DFT results

GaSb$_{3}$Se$_{4}$Te$_{2}$ (R3m), (0001)-plane biaxial strain: +1.6% | rVV10 | volume 29 Å³ per atom